pyrochlore yttrium pyrogermanate
functional: r2SCAN
computed Eg^dir: 4.29 eV

CsFe4Al7O17 in P6_3/mmc
functional: r2SCAN+U, with faces that a learned potential relaxed and DFT didn't
E_f (5 nm NP, from slabs relaxed by MLIP, not DFT): -2.583 eV per atom

2H β-gallium selenide, temperature: 300, carriers: holes, doping: 19
functional: phonons at Γ and the response to a field (r2SCAN+rVV10)
DC dielectric constant specified in the AMSET settings: 9.0
effective phonon energy for polar optical scattering: 31 meV

La4Ge3 in I-43d
functional: r2SCAN+rVV10
modulus of rigidity (G): 32 GPa
Young's modulus E: 80 GPa

NaCa3Si8 in R-3m
functional: r2SCAN
B0: 62 GPa

Lu6Nb2C7 in Fm-3m
functional: r2SCAN
total magnetic moment per atom: 0.06 μ_B/atom

Ta6CN2 in P-31m
functional: r2SCAN
modulus of rigidity (G): 140 GPa
Young's modulus E: 363 GPa

Ba23Pb(BO3)8P8 in P3m1, (10-12) surface plane
functional: r2SCAN
remark: may be polar
specific surface energy: 0.69 J m-2

ThHf2Se6 in P-31m
functional: G0W0 with spin-orbit coupling
computed band-gap energy: 2.00 eV

M-fergusonite samarium tantalate, (010) surface plane, against: SiC
functional: band alignment (HSE06, as a correction to r2SCAN)
remark: 4f levels left out
HSE06 electron injection barrier from cubic SiC: 1.67 eV
HSE06 hole injection barrier from cubic SiC: 1.78 eV
lowest carrier injection barrier from cubic-phase SiC calculated with HSE06 for the lowest-energy facet: 1.67 eV

TiV2O7 in Pa-3
functional: r2SCAN+U
total magnetic moment per atom: 0.00 μ_B/atom

Ag2MgO4 in I4_1/amd
functional: r2SCAN
modulus of rigidity (G): 28 GPa
Young's modulus E: 75 GPa